DFT results

| formula | case | functional | proportion of La 5d character in the extra electron's orbital in the optimised anion structure [%] | proportion of La 6s character in the extra electron's orbital in the optimised anion structure [%] | fraction of the relaxed anion's excess-electron orbital outside the occupied free-atom shells [%] | root-mean-square radius of the excess electron's orbital at the optimized anion geometry [Å] |
|---|---|---|---|---|---|---|
| gaseous LaCl3(OH2) | name: aquatrichlorolanthanum | ωB97M-V//ωB97X-D3(BJ) | 46 | 39 | 13 | 2.4 |
| gaseous LaMe | name: methyllanthanum | ωB97M-V//ωB97X-D3(BJ) | 89 | 4 | 7 | 2.0 |